DFT results

When O vacancy near the amorphous Al2O3/amorphous InGaZnO4 interface (0.6 Å into the amorphous Al2O3 from interface 1, total charge +2, reaction: H in the O vacancy + H on a nearby anion → the vacancy + H2) is calculated with r2SCAN + harmonic transition-state theory (remark: one path at one site in one model; only H's modes are counted; no tunnelling; not checked against measurements), the forward-rate isotope ratio, H over D, at T = 125 °C is 3.5, the forward-rate isotope ratio, H over D, at T = 400 °C is 2.3, the deuterium kinetic isotope effect (k_H/k_D) for the backward reaction at 125 °C is 2.1 and the deuterium kinetic isotope effect (k_H/k_D) for the backward reaction at 400 °C is 2.0.

We ran r2SCAN + harmonic transition-state theory on a •N=Si2 center near the Si3N4 interface with polar GaN surfaces (1.8 Å into the amorphous Si3N4 from interface 2, the N face, (000-1), of GaN against Si3N4, total charge +1, reaction: among the atoms of N-H + H on an anion, a step that breaks N-H, N-Si and N-H and forms N-H, N-Si and N-H) (remark: one path at one site in one model; a more direct path may be much lower; more than one step, with one saddle converged; only H's modes are counted; no tunnelling; not checked against measurements) and found that its forward-rate isotope ratio, H over D, at T = 125 °C is 4.0, its forward-rate isotope ratio, H over D, at T = 400 °C is 2.4, its deuterium kinetic isotope effect (k_H/k_D) for the backward reaction at 125 °C is 3.7 and its deuterium kinetic isotope effect (k_H/k_D) for the backward reaction at 400 °C is 2.3.

When an N dangling bond (backed by two Si) near the interface of nitrided SiO2 on Si(110) (0.3 Å into the amorphous SiO2 from interface 2, total charge 0, reaction: N-H → bare N + H in a nearby bond) is calculated with r2SCAN + harmonic transition-state theory (remark: one path at one site in one model; only H's modes are counted; no tunnelling; not checked against measurements), the forward-rate isotope ratio, H over D, at T = 125 °C is 4.6, the forward-rate isotope ratio, H over D, at T = 400 °C is 2.6, the deuterium kinetic isotope effect (k_H/k_D) for the backward reaction at 125 °C is 2.1 and the deuterium kinetic isotope effect (k_H/k_D) for the backward reaction at 400 °C is 1.7.

When a Si dangling bond (backed by two Ge and one Si) near the interface of HfO2/SiO2 on Si0.75Ge0.25(001) strained to Si (0.6 Å into the Si0.75Ge0.25 from interface 4, the lower (001) face of Si0.75Ge0.25 against SiO2, total charge 0, reaction: Si-H → bare Si + H in a nearby bond) is calculated with r2SCAN + harmonic transition-state theory (remark: one path at one site in one model; only H's modes are counted; no tunnelling; the same calculation in HSE06 missed its lab check), the forward-rate isotope ratio, H over D, at T = 125 °C is 2.0, the forward-rate isotope ratio, H over D, at T = 400 °C is 1.7, the deuterium kinetic isotope effect (k_H/k_D) for the backward reaction at 125 °C is 2.0 and the deuterium kinetic isotope effect (k_H/k_D) for the backward reaction at 400 °C is 1.6.

We ran r2SCAN + harmonic transition-state theory on an O vacancy near the interface of amorphous Al2O3 on amorphous InGaZn4O7 (2.2 Å into the amorphous InGaZn4O7 from interface 1, total charge +1, reaction: H in the O vacancy → the vacancy + H on a nearby anion) (remark: one path at one site in one model; only H's modes are counted; no tunnelling; not checked against measurements) and found that its forward-rate isotope ratio, H over D, at T = 125 °C is 1.7, its forward-rate isotope ratio, H over D, at T = 400 °C is 1.5, its deuterium kinetic isotope effect (k_H/k_D) for the backward reaction at 125 °C is 5.6 and its deuterium kinetic isotope effect (k_H/k_D) for the backward reaction at 400 °C is 2.8.

We ran r2SCAN + harmonic transition-state theory on an N dangling bond (backed by two Si) near the interface of nitrided SiO2 on Si0.75Ge0.25(110) strained to Si (0.3 Å into the amorphous SiO2 from interface 2, total charge 0, reaction: N• + H2 → N-H + H) (remark: one path at one site in one model; the released atom ends up bonded, not free; the reactants have a lower arrangement; only H's modes are counted; no tunnelling; not checked against measurements) and found that its forward-rate isotope ratio, H over D, at T = 125 °C is 3.9 and its forward-rate isotope ratio, H over D, at T = 400 °C is 2.7.

When an O vacancy near the interface of amorphous Al2O3 on amorphous InGa3Zn2O8 (0.8 Å into the amorphous InGa3Zn2O8 from interface 2, total charge +2, reaction: H in the O vacancy + H on a nearby anion → the vacancy + H2) is calculated with r2SCAN + harmonic transition-state theory (remark: one path at one site in one model; the reactants have a lower arrangement; only H's modes are counted; no tunnelling; not checked against measurements), the forward-rate isotope ratio, H over D, at T = 125 °C is 2.2 and the forward-rate isotope ratio, H over D, at T = 400 °C is 1.7.

When an O vacancy near the interface of amorphous Al2O3 on cubic bixbyite In2O3(001) (0.1 Å into the amorphous Al2O3 from interface 1, total charge +1, reaction: H in the O vacancy → the vacancy + H on a nearby anion) is calculated with r2SCAN + harmonic transition-state theory (remark: one path at one site in one model; only H's modes are counted; no tunnelling; not checked against measurements), the forward-rate isotope ratio, H over D, at T = 125 °C is 2.0, the forward-rate isotope ratio, H over D, at T = 400 °C is 1.6, the deuterium kinetic isotope effect (k_H/k_D) for the backward reaction at 125 °C is 5.3 and the deuterium kinetic isotope effect (k_H/k_D) for the backward reaction at 400 °C is 2.7.

We ran r2SCAN + harmonic transition-state theory on an ordinary bond between two Ge atoms close to where nitrided GeO2 meets the (001) face of germanium (1.1 Å into the Ge from interface 2, total charge 0, reaction: among the atoms of Ge-Ge + HF, a step that breaks Ge-Ge and F-H and forms Ge-H, Ge-H and Ge-F) (remark: one path at one site in one model; a more direct path may be much lower; only H's modes are counted; no tunnelling; not checked against measurements) and found that its forward-rate isotope ratio, H over D, at T = 125 °C is 3.4, its forward-rate isotope ratio, H over D, at T = 400 °C is 2.1, its deuterium kinetic isotope effect (k_H/k_D) for the backward reaction at 125 °C is 1.7 and its deuterium kinetic isotope effect (k_H/k_D) for the backward reaction at 400 °C is 1.5.

We ran r2SCAN + harmonic transition-state theory on an O vacancy near the interface of amorphous Al2O3 on amorphous In3GaZn2O8 (2.4 Å into the amorphous In3GaZn2O8 from interface 2, total charge +2, reaction: H in the O vacancy + H on a nearby anion → the vacancy + H2) (remark: one path at one site in one model; only H's modes are counted; no tunnelling; not checked against measurements) and found that its forward-rate isotope ratio, H over D, at T = 125 °C is 3.3, its forward-rate isotope ratio, H over D, at T = 400 °C is 2.2, its deuterium kinetic isotope effect (k_H/k_D) for the backward reaction at 125 °C is 2.2 and its deuterium kinetic isotope effect (k_H/k_D) for the backward reaction at 400 °C is 2.0.

When normal O site near the interface of an amorphous SiO2 film on amorphous InGaZnO4 (0.1 Å into the amorphous SiO2 from interface 2, total charge +1, reaction: O-H → H on another O, sought towards the channel's middle) is calculated with r2SCAN + harmonic transition-state theory (remark: one path at one site in one model; only H's modes are counted; no tunnelling; not checked against measurements), the forward-rate isotope ratio, H over D, at T = 125 °C is 2.5, the forward-rate isotope ratio, H over D, at T = 400 °C is 1.8, the deuterium kinetic isotope effect (k_H/k_D) for the backward reaction at 125 °C is 3.5 and the deuterium kinetic isotope effect (k_H/k_D) for the backward reaction at 400 °C is 2.3.

We ran r2SCAN + harmonic transition-state theory on a regular Si-O bond near the interface of orthorhombic Hf0.5Zr0.5O2(100) on amorphous SiO2 (0.6 Å into the amorphous SiO2 from interface 1, total charge 0, reaction: Si-O + H2 → Si-H + H-O) (remark: one path at one site in one model; may include a change elsewhere in the stack; only H's modes are counted; no tunnelling; not checked against measurements) and found that its forward-rate isotope ratio, H over D, at T = 125 °C is 0.8, its forward-rate isotope ratio, H over D, at T = 400 °C is 1.2, its deuterium kinetic isotope effect (k_H/k_D) for the backward reaction at 125 °C is 2.1 and its deuterium kinetic isotope effect (k_H/k_D) for the backward reaction at 400 °C is 1.6.

We ran r2SCAN + harmonic transition-state theory on O vacancy near the amorphous HfO2/amorphous InGaZn4O7 interface (1.8 Å into the amorphous InGaZn4O7 from interface 1, total charge +2, reaction: H in the O vacancy + H on a nearby anion → the vacancy + H2) (remark: one path at one site in one model; the reactants have a lower arrangement; only H's modes are counted, with one too many at the saddle; no tunnelling; not checked against measurements) and found that its forward-rate isotope ratio, H over D, at T = 125 °C is 1.8 and its forward-rate isotope ratio, H over D, at T = 400 °C is 1.3.

We ran r2SCAN + harmonic transition-state theory on Si dangling bond with two Si and one O back bonds near the Si(001)/Al2O3 interface (0.6 Å into the Si from interface 2, the lower (001) face of Si against Al2O3, total charge 0, reaction: Si• + H2 → Si-H + H) (remark: one path at one site in one model; the released atom ends up bonded, not free; only H's modes are counted; no tunnelling; the same calculation in HSE06 missed its lab check) and found that its forward-rate isotope ratio, H over D, at T = 125 °C is 5.1 and its forward-rate isotope ratio, H over D, at T = 400 °C is 2.9.

We ran r2SCAN + harmonic transition-state theory on oxygen vacancy near the interface of (0001)-oriented GaN with Al2O3 (0.8 Å into the amorphous Al2O3 from interface 1, the Ga face, (0001), of GaN against Al2O3, total charge 0, reaction: the O vacancy + H2 → 2 H on its cations) (remark: one path at one site in one model; only H's modes are counted; no tunnelling; not checked against measurements) and found that its forward-rate isotope ratio, H over D, at T = 125 °C is 3.7, its forward-rate isotope ratio, H over D, at T = 400 °C is 2.6, its deuterium kinetic isotope effect (k_H/k_D) for the backward reaction at 125 °C is 2.4 and its deuterium kinetic isotope effect (k_H/k_D) for the backward reaction at 400 °C is 1.8.

When a regular Al-O bond near the interface of Al2O3 on Al0.25Ga0.75N(0001) (1.6 Å into the amorphous Al2O3 from interface 1, the Ga face, (0001), of Al0.25Ga0.75N against Al2O3, total charge 0, reaction: Al-O + H2 → Al-H + H-O) is calculated with r2SCAN + harmonic transition-state theory (remark: one path at one site in one model; only H's modes are counted, with one too many at the saddle; no tunnelling; not checked against measurements), the forward-rate isotope ratio, H over D, at T = 125 °C is 1.4 and the forward-rate isotope ratio, H over D, at T = 400 °C is 1.4.